hybrid DFT (HSE06) gives Ti substituting for Si (Ti_Si) in beta-Si3N4 [P63/m] (charge -2, spin 1, about Cs symmetry, nucleus: Ti with 5 N at 1.96 to 2.67 Å, part of the defect and with the most spin) (remark: transition-metal guests' couplings missed their lab check; the orbital term is left out, and may be large) an axial component of the ⁴⁷Ti hyperfine tensor, (A∥ − a_iso)/2 of 4.11 MHz.
rev-vdW-DF2 predicts that the reaction TaF5(g) + 5/3 (CH3)3CNH2(g) → TaN(s) + 5/3 CH3C(CH2)CH3(g) + 1/3 N2(g) + 5 HF(g) (remark: this method missed its lab check, putting depositions too far uphill) has an electronic reaction energy ΔE_r of 5.25 eV, a Gibbs free energy of reaction at 200 °C and 1 bar partial pressure of each gas of 2.09 eV, a Gibbs free energy of reaction at 300 °C and 1 bar partial pressure of each gas of 1.50 eV and a Gibbs free energy of reaction at 400 °C and 1 bar partial pressure of each gas of 0.91 eV.